Calculated properties

GGA-PBEsol gives PdNiSi2 (space group P21/m, monoclinic) ((001) biaxial strain, ε = -0.5%) a N(E) within ~0.2 eV of EF of 0.333 states/eV per atom, a total energy per atom referenced to zero strain of 0.501 meV per atom and an average in-plane stress (tensile positive) of -1.144 GPa.
MACE-MPA-0 (machine-learned potential) gives NiAl2B6 (space group R-3m) a bulk modulus K of 220 GPa.
GGA-PBE predicts that spinel ZnIn2O4 (space group Fd-3m, cubic) (remark: doubtful) has a νH of 0.312 and a vL (polycrystal) of 5.740 km/s.
PET-OMat-S (machine-learned potential) gives LaIrSi3 (space group I4mm, tetragonal) ((001) biaxial strain, ε = -2%) a min. optical phonon freq. at Γ (imag. as negative) of 117.1 cm⁻¹.
PW91 predicts that HfSn3O8 (space group Pmmm, orthorhombic) ((010) biaxial strain, ε = +4.5%) has a calculated lowest direct bandgap of 0.963 eV.
GGA-PBEsol gives TiTaCN (space group P3m1, trigonal) a mass per unit volume of 10.06 g/cm3, an average nearest-neighbour interatomic distance of 2.190 Å, a unit-cell edge length a of 2.960 Å, a cell length c of 5.542 Å and an average Ta-site bond length (6 nearest neighbors) of 2.214 Å.
PET-OMat-S (machine-learned potential) predicts that Pb3Si3N8 (space group P-6, hexagonal) has a bulk modulus K of 98 GPa.
GGA-PBE predicts that ordered Sr0.5Ca0.5RuO3 (space group I-42m, tetragonal) (+3% axial strain along [100] at fixed cross-section) has an average nearest-neighbour interatomic distance of 2.112 Å, a d_min(Sr–first shell) of 2.591 Å and a d_max from Sr to its first coordination shell of 2.830 Å.
GGA-PBE predicts that ordered Hg0.5Zn0.5S (space group P3m1, trigonal) has an average electron effective mass of 0.08 m0.
r²SCAN predicts that rhombohedral BiAlO3 (space group R3c) has a volume per atom of 11.1 A^3/atom.
PBE0@PBE predicts that a sheet of Ga3TeSeS (+3% biaxial strain in its plane) has an electron affinity χ of 3.77 eV.
GGA-PBEsol gives ReIrCu2N6 (space group R-3, rhombohedral) (at 16 gigapascals) a volume per atom of 9.5 A^3/atom.
PBE+U predicts that MgV2F10 (space group C2/m, monoclinic) has a unit-cell edge length a of 8.543 Å, a b of 6.380 Å, a cell length c of 7.719 Å and an angle β between the conventional lattice vectors a and c of 117.0 degrees.
HSEsol predicts that CdSn5S6 (space group Pm, monoclinic) ((010) biaxial strain, ε = -0.75%) has a calculated lowest direct bandgap of 1.183 eV.
MACE-MPA-0+D3(BJ) (machine-learned potential) gives Sc5GaN6 (space group P4/mmm, tetragonal) ((001) biaxial strain, ε = -2%) a total energy per atom referenced to zero strain of 12.46 meV per atom and an average in-plane stress (tensile positive) of -9.552 GPa.
EAM (force field) predicts that PtNiAl (space group P3m1, trigonal) (remark: doubtful: it relaxed to a cell whose proportions differ from the given one's by over 8%) has an elastic stiffness constant C44 of 41.14 GPa, a νH of 0.360, a vL (polycrystal) of 4.410 km/s, an aggregate shear-wave velocity VS of 2.062 km/s and a θD^el of 287.9 K.
GW (G0W0@LDA) gives Zn3S2Se (space group P3m1, trigonal) a calculated lowest direct bandgap of 2.289 eV.
GGA-PBE gives GaVO4 (space group Cmmm) a volume per atom of 10.2 A^3/atom.
PET-OMAD-S (machine-learned potential) gives AgInBi2 (space group Immm, orthorhombic) ((001) biaxial strain, ε = -2%) a volume per atom of 26.6 A^3/atom.
rSCAN predicts that Ta3NiSi4 (space group Pm) (remark: doubtful: it includes the strain energy of another functional's geometry) has a heat of formation of -0.33 eV per atom.
GGA-PBE predicts that ordered Mg0.25Zn0.75O (space group Pm-3m, cubic) has a volume per atom of 10.0 A^3/atom.
AM05 predicts that CsLiCrO4 (space group F-43m, cubic) has a volume per atom of 19.7 A^3/atom.
GGA-PBEsol gives Ga3PAs2 (space group P3m1, trigonal) (33% unlike-species pairs, P3m1 ordering) a volume per atom of 21.8 A^3/atom.
GGA-PBEsol gives orthorhombic NiGe ((001) biaxial strain, ε = +3%) a N(E) within ~0.2 eV of EF of 0.281 states/eV per atom, a total energy per atom referenced to zero strain of 15.64 meV per atom and an average in-plane stress (tensile positive) of 6.031 GPa.
MACE-MPA-0 (machine-learned potential) predicts that AsGaSc2N4 (space group Pm) has a G_Hill of 31.65 GPa, an E_VRH of 83.66 GPa, a νH of 0.322, a vL (polycrystal) of 5.207 km/s, an aggregate shear-wave velocity VS of 2.670 km/s and a θD^el of 373.1 K.
GGA-PBE predicts that an ultrathin sheet of SnS has an electron affinity χ of 3.15 eV.
GGA-PBE predicts that low quartz (SiO2) has a unit-cell edge length a of 5.029 Å, a cell length c of 5.518 Å, a mass per unit volume of 2.476 g/cm3, an average nearest-neighbour interatomic distance of 1.625 Å, a d_min(O–first shell) of 1.625 Å and a d_max from O to its first coordination shell of 1.628 Å. As measured, it has a = 4.9, c = 5.4 Å (quartz, single crystal) and a density of 2.65 g/cm³ (α-quartz (low quartz)).
CHGNet 0.3.0 (machine-learned potential) predicts that matlockite-type BaFI (space group P4/nmm) (-0.8% uniaxial strain along [100]) has a total energy per atom referenced to zero strain of 0.165 meV per atom and a uniaxial tensile stress (negative in compression) of -0.219 GPa.
rev-vdW-DF2 gives NbSnS2Se2 (space group P3m1, trigonal) a calculated VBM–CBM gap of 0.00 eV.
r²SCAN gives ordered Zr0.5Hf0.5O2 (space group P-4m2, tetragonal) a calculated lowest direct bandgap of 4.929 eV.
GGA-PBEsol predicts that SnSiN2O (space group Cc, monoclinic) has a calculated lowest direct bandgap of 2.418 eV.
LDA gives NbSiO4 (space group Cmmm) a N(E) within ~0.2 eV of EF of 0.210 states/eV per atom.